Simulation summary

Crystal, Space group, Case, Functional, Remark, Result
monoclinic TiGeSiO6, P2, -3.6% [001] uniaxial strain, r2SCAN meta-GGA, -, longest distance from O to its first shell of neighbours 1.806 Å; mean transverse strain 1.291 %
monoclinic BiFeTa2O8, Cm, +1% [010] uniaxial strain, DFT (PBEsol), -, longest distance from O to its first shell of neighbours 2.442 Å; mean transverse strain -0.291 %
orthorhombic Ce2HfO6, Immm, +1% [100] uniaxial strain, DFT (PBEsol), -, longest distance from O to its first shell of neighbours 2.821 Å; mean transverse strain -0.329 %
orthorhombic ordered Hf0.5Ti0.5O2, P21212, under biaxial strain of -2% in the (001) plane, DFT (PBE), -, longest distance from O to its first shell of neighbours 2.193 Å; strain normal to the (001) plane 2.130 %
HfO2, Pca21, +1.5% biaxial strain in the (001) plane, DFT (PBEsol), doubtful, longest distance from O to its first shell of neighbours 2.263 Å
orthorhombic Nb3VO8, Cmmm, -2% [010] uniaxial strain, r2SCAN meta-GGA, not the ground state, longest distance from O to its first shell of neighbours 2.083 Å; mean transverse strain 0.414 %
monoclinic MgSn5O6, Cm, pressurized to 6 GPa, r²SCAN+D3(BJ), -, longest distance from O to its first shell of neighbours 2.203 Å; change in volume -10.89 %
orthorhombic WVO4, Cmmm, -1% [010] uniaxial strain, DFT (PBE), -, longest distance from O to its first shell of neighbours 2.020 Å; mean transverse strain 0.208 %
beta-Ga2O3, C2/m, +2% uniaxial strain along [010], DFT (PBEsol), -, longest distance from O to its first shell of neighbours 2.106 Å; mean transverse strain -0.559 %
orthorhombic ordered W0.5Mo0.5O3, Pmn21, under biaxial strain of +2% in the (010) plane, r²SCAN+rVV10, -, longest distance from O to its first shell of neighbours 2.132 Å; strain normal to the (010) plane -2.538 %
monoclinic TaNbSb2O10, Pm, under biaxial strain of -0.75% in the (100) plane, DFT (PBEsol), -, longest distance from O to its first shell of neighbours 2.199 Å; strain normal to the (100) plane 0.454 %
orthorhombic Sn2PO4Cl, Ama2, under biaxial strain of -1.6% in the (001) plane, DFT (PBEsol), -, longest distance from O to its first shell of neighbours 1.566 Å; strain normal to the (001) plane 1.087 %